Computed values

Sc5Bi4Se (I4/mmm) / DFT (r2SCAN) / E<sub>form</sub>: -1.02 eV/atom
Ga<sub>3</sub>Ir<sub>4</sub>La<sub>2</sub>Sc (C222), barium substitutional on lanthanum (Ba<sub>La</sub>), site fraction 1/6 / DFT (r2SCAN) / substitution energy: 1.36 eV
Bi<sub>2</sub>CaSn<sub>2</sub> (R-3m), (0001)-oriented surface, 8.9 Å thick layer / TM / EA: 3.67 eV
CaPb<sub>2</sub>Te<sub>3</sub> (P-3m1), (11-20)-oriented surface, 11.3 Å thick layer / hybrid DFT (HSE06) / EA: 3.50 eV